First-principles data

* Si(110)/SiO2 interface, Si dangling bond (backed by three Si, a centre of the Pb family) near the interface, 0.7 Å into the Si from interface 2, total charge 0, reaction: Si• + HF → Si-F + H: RPBE (remark: one path at one site in one model; the released atom ends up bonded, not free; an end point may not be fully relaxed; more than one step, with one saddle converged; not checked against measurements) energy of the transition state relative to the neutral dangling bond alone and HF in the gas 1.48 eV
* Si0.75Ge0.25(001)/SiO2 interface with Si0.75Ge0.25 pseudomorphically strained to Si, Si dangling bond (backed by two Si and one Ge, a model of the Pb1 centre) near the interface, 1.0 Å into the Si0.75Ge0.25 from interface 1, total charge 0, reaction: Si• + HF → Si-F + H: HISS (remark: one path at one site in one model; a route with other bond changes is lower; an end point may not be fully relaxed; more than one step, with one saddle converged; not checked against measurements) energy of the transition state relative to the neutral dangling bond alone and HF in the gas 1.98 eV
* a Si dangling bond (backed by three N) near the interface of Si3N4 on the polar faces of Al0.25Ga0.75N, 1.0 Å into the amorphous Si3N4 from interface 2, the N face, (000-1), of Al0.25Ga0.75N against Si3N4, total charge 0, reaction: Si• + HF → Si-F + H: HSE06 (remark: one path at one site in one model; the released atom ends up bonded, not free; not checked against measurements) energy of the transition state relative to the neutral dangling bond alone and HF in the gas -0.33 eV, reaction energy from separated reactants to separated products -0.64 eV
* an In dangling bond (backed by two P and one O) near the interface of Al2O3 on In-terminated InP(001), 0.4 Å into the InP from interface 2, the lower cation-terminated (001) face of InP against Al2O3, total charge 0, reaction: among the atoms of In• + HF, a step that breaks In-O, In-O, Al-O and O-H and forms In-O, In-O, In-O and O-H: r2SCAN (remark: one path at one site in one model; a more direct path may be much lower; not checked against measurements) energy of the transition state relative to the neutral dangling bond alone and HF in the gas 0.31 eV
* a Si dangling bond (backed by two Si and one O) near the interface of HfO2 on Si(001), 0.4 Å into the Si from interface 1, the upper (001) face of Si against HfO2, total charge 0, reaction: Si• + HF → Si-F + H: r2SCAN (remark: one path at one site in one model; the released atom ends up bonded, not free; an end point may not be fully relaxed; more than one step, with one saddle converged; not checked against measurements) energy of the transition state relative to the neutral dangling bond alone and HF in the gas 0.18 eV
* silicon dangling bond backed by two Si and one Ge near the interface of HfO2/SiO2 on Si0.75Ge0.25(001) biaxially strained to Si, 0.4 Å into the Si0.75Ge0.25 from interface 1, the upper (001) face of Si0.75Ge0.25 against SiO2, total charge 0, reaction: among the atoms of Si• + HF, a step that breaks Ge-Si, Hf-F and O-H and forms Si-F and Si-H: HSE06 (remark: one path at one site in one model; a more direct path may be much lower; not checked against measurements) energy of the transition state relative to the neutral dangling bond alone and HF in the gas 1.23 eV
* Ga DB backed by three N atoms near the Al0.25Ga0.75N(0001)/Al2O3 interface, 0.9 Å into the Al0.25Ga0.75N from interface 1, the Ga face, (0001), of Al0.25Ga0.75N against Al2O3, total charge 0, reaction: Ga• + HF → Ga-F + H: r2SCAN+rVV10 (remark: one path at one site in one model; the released atom ends up bonded, not free; not checked against measurements) energy of the transition state relative to the neutral dangling bond alone and HF in the gas 0.82 eV, energy of the final state relative to the neutral dangling bond alone and HF in the gas 0.21 eV, reaction energy from separated reactants to separated products 0.25 eV